Calculated properties

At the r2SCAN level, PtGeSb (P2₁/c, No. 14) shows an average Pt Bader charge of -0.86 e, an average Ge Bader charge of 0.42 e and an average Sb Bader charge of 0.44 e.